DFT results

In₂AsP (space group P4̄m2), temperature: 300; HSE06; c-axis lattice thermal conductivity at 300 K from the Boltzmann transport equation with HSE06: 45.50 W m⁻¹ K⁻¹
Ba₂SrWO₆ (space group P2₁/c), temperature: 300; HSE06; c-axis lattice thermal conductivity at 300 K from the Boltzmann transport equation with HSE06: 0.98 W m⁻¹ K⁻¹
ZrSn₂O₆ (space group P4₂/mnm), temperature: 300; HSE06; c-axis lattice thermal conductivity at 300 K from the Boltzmann transport equation with HSE06: 30.91 W m⁻¹ K⁻¹
ReAl₂Si (space group P4₂/mnm), temperature: 300; HSE06; c-axis lattice thermal conductivity at 300 K from the Boltzmann transport equation with HSE06: 12.32 W m⁻¹ K⁻¹; increase in lattice thermal conductivity on isotopic purification at 300 K (HSE06): 0.8 %
double perovskite Sr2AlTaO6 (space group Fm-3m), temperature: 300; HSE06; c-axis lattice thermal conductivity at 300 K from the Boltzmann transport equation with HSE06: 9.11 W m⁻¹ K⁻¹
Ge₃SiO₈ (space group Cmmm), temperature: 300; HSE06; c-axis lattice thermal conductivity at 300 K from the Boltzmann transport equation with HSE06: 48.10 W m⁻¹ K⁻¹
spinel MgRh₂O₄ (space group Fd3̄m), temperature: 300; HSE06; c-axis lattice thermal conductivity at 300 K from the Boltzmann transport equation with HSE06: 69.92 W m⁻¹ K⁻¹
SiB₂O₅ (space group C2), temperature: 300; HSE06; c-axis lattice thermal conductivity at 300 K from the Boltzmann transport equation with HSE06: 47.53 W m⁻¹ K⁻¹
boron monosulfide (space group C2/m), temperature: 300; HSE06+D3; c-axis lattice thermal conductivity at 300 K from the Boltzmann transport equation with HSE06: 126.47 W m⁻¹ K⁻¹
tin(IV) fluoride (space group I4/mmm), temperature: 300; HSE06+D3; c-axis lattice thermal conductivity at 300 K from the Boltzmann transport equation with HSE06: 1.75 W m⁻¹ K⁻¹
Li₂YScGe₂ (space group P4̄m2), temperature: 300; HSE06; c-axis lattice thermal conductivity at 300 K from the Boltzmann transport equation with HSE06: 7.88 W m⁻¹ K⁻¹; increase in lattice thermal conductivity on isotopic purification at 300 K (HSE06): 3.8 %
AlVO4 (space group Cmcm), temperature: 300; HSE06; c-axis lattice thermal conductivity at 300 K from the Boltzmann transport equation with HSE06: 17.15 W m⁻¹ K⁻¹
Be2B2O5 (space group Imm2), temperature: 300; HSE06; c-axis lattice thermal conductivity at 300 K from the Boltzmann transport equation with HSE06: 59.04 W m⁻¹ K⁻¹
Sr₂Pr₂As₃Br (space group R3̄m), temperature: 300; HSE06; c-axis lattice thermal conductivity at 300 K from the Boltzmann transport equation with HSE06: 1.16 W m⁻¹ K⁻¹
LiCo₄GaO₈ (space group F4̄3m), temperature: 300; HSE06; c-axis lattice thermal conductivity at 300 K from the Boltzmann transport equation with HSE06: 80.95 W m⁻¹ K⁻¹
GeSi₂N₂ (space group Cmc2₁), temperature: 300; HSE06; c-axis lattice thermal conductivity at 300 K from the Boltzmann transport equation with HSE06: 63.28 W m⁻¹ K⁻¹; increase in lattice thermal conductivity on isotopic purification at 300 K (HSE06): 8.9 %
Hf₂Ta₂O₉ (space group C2/c), temperature: 300, grain: 20; HSE06; c-axis lattice thermal conductivity at 300 K from the Boltzmann transport equation with HSE06: 8.93 W m⁻¹ K⁻¹
Lu3YO6 (space group R3), temperature: 300; HSE06; c-axis lattice thermal conductivity at 300 K from the Boltzmann transport equation with HSE06: 10.58 W m⁻¹ K⁻¹
CaNiCo₂O₆ (space group C2/m), temperature: 300; HSE06; c-axis lattice thermal conductivity at 300 K from the Boltzmann transport equation with HSE06: 11.33 W m⁻¹ K⁻¹
NaCuO (space group I4/mmm), temperature: 300; HSE06; c-axis lattice thermal conductivity at 300 K from the Boltzmann transport equation with HSE06: 4.45 W m⁻¹ K⁻¹
β-HfB₂O₅, temperature: 300; HSE06; c-axis lattice thermal conductivity at 300 K from the Boltzmann transport equation with HSE06: 13.39 W m⁻¹ K⁻¹
CaCo₂O₄ (space group P2₁/m), temperature: 300; HSE06; c-axis lattice thermal conductivity at 300 K from the Boltzmann transport equation with HSE06: 17.34 W m⁻¹ K⁻¹
YScB₂N₄ (space group R3̄m), temperature: 300; HSE06; c-axis lattice thermal conductivity at 300 K from the Boltzmann transport equation with HSE06: 27.00 W m⁻¹ K⁻¹
VFeCoBe (space group F-43m), temperature: 300; HSE06; c-axis lattice thermal conductivity at 300 K from the Boltzmann transport equation with HSE06: 83.17 W m⁻¹ K⁻¹
shandite Co₃InSnS₂, temperature: 300; HSE06; c-axis lattice thermal conductivity at 300 K from the Boltzmann transport equation with HSE06: 4.44 W m⁻¹ K⁻¹
Be₃PdTe₄ (space group P4̄m2), temperature: 300; HSE06; c-axis lattice thermal conductivity at 300 K from the Boltzmann transport equation with HSE06: 7.67 W m⁻¹ K⁻¹
SmBiAl2Mo2O12 (space group P21), temperature: 300; HSE06; c-axis lattice thermal conductivity at 300 K from the Boltzmann transport equation with HSE06: 1.80 W m⁻¹ K⁻¹
HfAl₄C₄ (space group R3̄m), temperature: 300; HSE06; c-axis lattice thermal conductivity at 300 K from the Boltzmann transport equation with HSE06: 9.74 W m⁻¹ K⁻¹
aluminum arsenide, temperature: 300; HSE06; c-axis lattice thermal conductivity at 300 K from the Boltzmann transport equation with HSE06: 97.91 W m⁻¹ K⁻¹ [experiment: thermal conductivity 0.8 W/(cm K), or 80 W/(m K) (zincblende)]
Mg₂TiGeO₆ (space group R3), temperature: 300; HSE06; c-axis lattice thermal conductivity at 300 K from the Boltzmann transport equation with HSE06: 9.52 W m⁻¹ K⁻¹
magnesium dimolybdate (space group P2₁/c), temperature: 300; HSE06; c-axis lattice thermal conductivity at 300 K from the Boltzmann transport equation with HSE06: 0.99 W m⁻¹ K⁻¹
WMoN₄ (space group P6̄m2), temperature: 300, grain: 20; HSE06; c-axis lattice thermal conductivity at 300 K from the Boltzmann transport equation with HSE06: 110.65 W m⁻¹ K⁻¹